DFT results

- TaC (tantalum carbide) in P6₃mc, #186, neutral V_Ta defect (site 1 of 3), supercell size: 36 atoms, chemical potential limit: Ta-rich: DFT (PBE) (remark: doubtful: it includes the strain energy of another functional's geometry) energy of formation 4.16 eV
- TiW in Cmmm, #65, neutral V_W defect, supercell size: 32 atoms, chemical potential limit: W-rich: PET-MAD-S 1.6 (machine-learned potential) energy of formation 3.55 eV
- SrCu₂Sb₂ in P4/nmm, #129, neutral V_Cu defect (5-fold site), pure-element reservoirs, 30-atom supercell: PET-OMAD-S (machine-learned potential) energy of formation 0.21 eV
- CuAu-ordered In₀.₅Al₀.₅As in P4̄m2, #115, neutral Asᵢ defect, pure-element reservoirs, 32-atom supercell: SCAN (remark: doubtful: it includes the strain energy of another functional's geometry) energy of formation 2.86 eV
- 6H-silicon carbide in P6₃mc, #186, neutral C_Si defect (site 2 of 3), supercell size: 48 atoms, chemical potential limit: C-rich: DFT (PBE) (remark: doubtful: it includes the strain energy of another functional's geometry) energy of formation 2.96 eV
- ordered Sr₀.₂₅Ca₀.₇₅Mg₂ in P3m1, #156, neutral V_Ca defect (next to 4 Ca and 12 Mg), pure-element reservoirs, 36-atom supercell: DFT (PBEsol) energy of formation 1.75 eV
- MgZn2-type ZrRe₂, neutral Nᵢ defect, supercell size: 36 atoms, chemical potential limit: Re-rich: PET-OMat-S (machine-learned potential) energy of formation 0.48 eV
- ordered InP₀.₅Sb₀.₅ in P3m1, #156, neutral Sb_P defect, pure-element reservoirs, 36-atom supercell: DFT (PBE) energy of formation 0.08 eV